First-principles data

Within DFT-r2SCAN, aluminum nitride (AlN) in P6<sub>3</sub>mc, hexagonal (wurtzite-type, sheared along [2-1-10] on (0001) with the remaining stresses relaxed to zero) is found to have a true shear stress (at 21% shear strain) of 19.5 GPa, a true shear stress (at 24.5% shear strain) of 20.4 GPa, a true shear stress (at 26.1% shear strain) of 20.5 GPa, a true shear stress (at 28% shear strain) of 20.4 GPa and a true shear stress (at 31.5% shear strain) of 19.1 GPa.
silicon (Si) in Fd-3m, cubic (shear plane (001), shear direction [110], remaining stresses zero) was studied in DFT-PBEsol, where its true shear stress (at 21% shear strain) equals 12.3 GPa, its true shear stress (at 24.5% shear strain) equals 12.9 GPa, its true shear stress (at 26.2% shear strain) equals 12.7 GPa and its true shear stress (at 28% shear strain) equals 12.3 GPa.
gallium(III) arsenide (GaAs) in F-43m, cubic (shear plane (111), shear direction [11-2], isotropic tension held at 2 GPa, remaining stresses relaxed, with the hydrostatically expanded crystal as the stress and strain reference) was studied in DFT-PBEsol, where its true shear stress (at 1.4% shear strain) equals 0.48 GPa, its true shear stress (at 3.5% shear strain) equals 1.15 GPa, its true shear stress (at 7% shear strain) equals 2.17 GPa, its true shear stress (at 10.5% shear strain) equals 3.04 GPa, its true shear stress (at 14% shear strain) equals 3.78 GPa and its true shear stress (at 17.5% shear strain) equals 4.36 GPa.